First-principles data

| Crystal | Symmetry | Functional | Calculated band-gap energy [eV] |
|---|---|---|---|
| ordered Cs0.5Rb0.5Se | Imm2 | HSE06 | 2.25 |